DFT results

Within DFT (r2SCAN), Ti<sub>3</sub>AlSi<sub>3</sub>O<sub>12</sub>N (R3) is found to have a largest squared coupling factor of the longitudinal thickness mode of 0.6 %, a largest d<sub>33</sub> over all crystal orientations of 1.9 pC/N, a largest e<sub>33</sub> over all crystal orientations of 0.47 C m⁻², a maximum effective transverse piezoelectric coefficient e<sub>31</sub>,f of 0.46 C m⁻², a maximum longitudinal piezoelectric voltage coefficient of 17.5 mV m/N and a maximum piezoelectric energy-harvesting FOM (e<sub>31</sub>,f)²/(ε_0ε_r) of 1.2 GPa. Within DFT (r2SCAN), bromellite (BeO) is found to have a largest squared coupling factor of the longitudinal thickness mode of 0.2 %, a largest d<sub>33</sub> over all crystal orientations of 0.6 pC/N, a largest e<sub>33</sub> over all crystal orientations of 0.26 C m⁻², a maximum effective transverse piezoelectric coefficient e<sub>31</sub>,f of 0.21 C m⁻², a maximum longitudinal piezoelectric voltage coefficient of 9.8 mV m/N and a maximum piezoelectric energy-harvesting FOM (e<sub>31</sub>,f)²/(ε_0ε_r) of 0.7 GPa. the scandium titanium oxide Sc<sub>2</sub>TiO<sub>5</sub> (Cmcm) was studied in a symmetry test for piezoelectricity, where its largest squared coupling factor of the longitudinal thickness mode equals 0.0 %, its largest d<sub>33</sub> over all crystal orientations equals 0.0 pC/N, its absolute c-axis piezoelectric strain coefficient d<sub>33</sub> equals 0.0 pC/N, its largest e<sub>33</sub> over all crystal orientations equals 0.00 C m⁻², its maximum effective transverse piezoelectric coefficient e<sub>31</sub>,f equals 0.00 C m⁻² and its maximum longitudinal piezoelectric voltage coefficient equals 0.0 mV m/N. the yttrium aluminum nitride YAl<sub>2</sub>N<sub>3</sub> (Cmc2<sub>1</sub>) was studied in DFT (r2SCAN), where its largest squared coupling factor of the longitudinal thickness mode equals 6.0 %, its largest d<sub>33</sub> over all crystal orientations equals 8.9 pC/N, its largest e<sub>33</sub> over all crystal orientations equals 1.65 C m⁻², its maximum effective transverse piezoelectric coefficient e<sub>31</sub>,f equals 1.56 C m⁻², its maximum longitudinal piezoelectric voltage coefficient equals 53.0 mV m/N and its maximum piezoelectric energy-harvesting FOM (e<sub>31</sub>,f)²/(ε_0ε_r) equals 15.7 GPa. the lanthanum gallium oxide La<sub>4</sub>Ga<sub>6</sub>O<sub>15</sub> (Cm) was studied in DFT (r2SCAN), where its largest squared coupling factor of the longitudinal thickness mode equals 3.0 %, its largest d<sub>33</sub> over all crystal orientations equals 6.7 pC/N, its largest e<sub>33</sub> over all crystal orientations equals 0.91 C m⁻², its maximum effective transverse piezoelectric coefficient e<sub>31</sub>,f equals 1.57 C m⁻², its maximum longitudinal piezoelectric voltage coefficient equals 44.1 mV m/N and its maximum piezoelectric energy-harvesting FOM (e<sub>31</sub>,f)²/(ε_0ε_r) equals 12.2 GPa. Within r2SCAN+rVV10, NaRb<sub>2</sub>SbSeS<sub>3</sub> (Cm) is found to have a largest squared coupling factor of the longitudinal thickness mode of 14.9 %, a largest d<sub>33</sub> over all crystal orientations of 46.4 pC/N, a largest e<sub>33</sub> over all crystal orientations of 0.53 C m⁻², a maximum effective transverse piezoelectric coefficient e<sub>31</sub>,f of 0.65 C m⁻², a maximum longitudinal piezoelectric voltage coefficient of 491.4 mV m/N and a maximum piezoelectric energy-harvesting FOM (e<sub>31</sub>,f)²/(ε_0ε_r) of 5.7 GPa. LiAl<sub>4</sub>O<sub>8</sub>H<sub>3</sub> (Pm) was studied in DFT (r2SCAN), where its largest squared coupling factor of the longitudinal thickness mode equals 6.4 %, its largest d<sub>33</sub> over all crystal orientations equals 4.7 pC/N, its largest e<sub>33</sub> over all crystal orientations equals 1.21 C m⁻², its maximum effective transverse piezoelectric coefficient e<sub>31</sub>,f equals 0.50 C m⁻², its maximum longitudinal piezoelectric voltage coefficient equals 58.5 mV m/N and its maximum piezoelectric energy-harvesting FOM (e<sub>31</sub>,f)²/(ε_0ε_r) equals 3.1 GPa. wurtzite MgTe (P6<sub>3</sub>mc) was studied in DFT (r2SCAN), where its largest squared coupling factor of the longitudinal thickness mode equals 1.3 %, its largest d<sub>33</sub> over all crystal orientations equals 6.3 pC/N, its largest e<sub>33</sub> over all crystal orientations equals 0.23 C m⁻², its maximum effective transverse piezoelectric coefficient e<sub>31</sub>,f equals 0.21 C m⁻², its maximum longitudinal piezoelectric voltage coefficient equals 91.3 mV m/N and its maximum piezoelectric energy-harvesting FOM (e<sub>31</sub>,f)²/(ε_0ε_r) equals 0.6 GPa. Within DFT (r2SCAN), the sodium lithium zinc sulfide NaLi<sub>5</sub>Zn<sub>3</sub>S<sub>6</sub> (P31m) is found to have a largest squared coupling factor of the longitudinal thickness mode of 12.7 %, a largest d<sub>33</sub> over all crystal orientations of 26.5 pC/N, a largest e<sub>33</sub> over all crystal orientations of 0.79 C m⁻², a maximum effective transverse piezoelectric coefficient e<sub>31</sub>,f of 0.47 C m⁻², a maximum longitudinal piezoelectric voltage coefficient of 239.2 mV m/N and a hydrostatic charge constant (d<sub>h</sub>) of 15.4 pC/N. Mg4MnTe4S (I-4) was studied in r2SCAN+rVV10, with HSE06's ε∞, where its largest squared coupling factor of the longitudinal thickness mode equals 0.7 %, its maximum longitudinal piezoelectric voltage coefficient equals 68.3 mV m/N, its maximum piezoelectric energy-harvesting FOM (e<sub>31</sub>,f)²/(ε_0ε_r) equals 0.4 GPa and its maximum thickness-shear electromechanical coupling coefficient k² equals 1.9 %. NbNaKOF<sub>5</sub> (Pna2<sub>1</sub>) was studied in DFT (r2SCAN), where its largest squared coupling factor of the longitudinal thickness mode equals 1.1 %, its largest d<sub>33</sub> over all crystal orientations equals 5.6 pC/N, its largest e<sub>33</sub> over all crystal orientations equals 0.15 C m⁻², its maximum effective transverse piezoelectric coefficient e<sub>31</sub>,f equals 0.15 C m⁻², its maximum longitudinal piezoelectric voltage coefficient equals 108.4 mV m/N and its maximum piezoelectric energy-harvesting FOM (e<sub>31</sub>,f)²/(ε_0ε_r) equals 0.4 GPa. SiO<sub>2</sub> (P6<sub>1</sub>) was studied in DFT (r2SCAN), where its largest squared coupling factor of the longitudinal thickness mode equals 0.2 %, its largest d<sub>33</sub> over all crystal orientations equals 0.8 pC/N, its largest e<sub>33</sub> over all crystal orientations equals 0.08 C m⁻², its maximum effective transverse piezoelectric coefficient e<sub>31</sub>,f equals 0.16 C m⁻², its maximum longitudinal piezoelectric voltage coefficient equals 23.0 mV m/N and its maximum piezoelectric energy-harvesting FOM (e<sub>31</sub>,f)²/(ε_0ε_r) equals 0.7 GPa. Within DFT (r2SCAN), the barium zinc oxide BaZnO<sub>2</sub> (P3<sub>1</sub>21) is found to have a largest squared coupling factor of the longitudinal thickness mode of 3.2 %, a largest d<sub>33</sub> over all crystal orientations of 11.4 pC/N, a largest e<sub>33</sub> over all crystal orientations of 0.73 C m⁻², a maximum effective transverse piezoelectric coefficient e<sub>31</sub>,f of 1.15 C m⁻², a maximum longitudinal piezoelectric voltage coefficient of 85.2 mV m/N and a maximum piezoelectric energy-harvesting FOM (e<sub>31</sub>,f)²/(ε_0ε_r) of 10.9 GPa. K3SbSeS3 (R3c) was studied in r2SCAN+rVV10, where its largest squared coupling factor of the longitudinal thickness mode equals 29.1 %, its largest e<sub>33</sub> over all crystal orientations equals 0.75 C m⁻², its maximum effective transverse piezoelectric coefficient e<sub>31</sub>,f equals 1.05 C m⁻², its maximum longitudinal piezoelectric voltage coefficient equals 796.3 mV m/N, its maximum piezoelectric energy-harvesting FOM (e<sub>31</sub>,f)²/(ε_0ε_r) equals 9.3 GPa and its maximum thickness-shear electromechanical coupling coefficient k² equals 53.2 %. Within DFT (r2SCAN), the scandium titanium oxide Sc<sub>4</sub>TiO<sub>8</sub> (Cm) is found to have a largest squared coupling factor of the longitudinal thickness mode of 0.7 %, a largest d<sub>33</sub> over all crystal orientations of 3.4 pC/N, a largest e<sub>33</sub> over all crystal orientations of 0.56 C m⁻², a maximum effective transverse piezoelectric coefficient e<sub>31</sub>,f of 0.73 C m⁻², a maximum longitudinal piezoelectric voltage coefficient of 14.9 mV m/N and a hydrostatic charge constant (d<sub>h</sub>) of 1.2 pC/N. Within DFT (r2SCAN), LiCl (P63mc) is found to have a largest squared coupling factor of the longitudinal thickness mode of 8.2 %, a largest d<sub>33</sub> over all crystal orientations of 18.3 pC/N, a largest e<sub>33</sub> over all crystal orientations of 0.38 C m⁻², a maximum effective transverse piezoelectric coefficient e<sub>31</sub>,f of 0.36 C m⁻², a maximum longitudinal piezoelectric voltage coefficient of 355.2 mV m/N and a maximum piezoelectric energy-harvesting FOM (e<sub>31</sub>,f)²/(ε_0ε_r) of 2.9 GPa.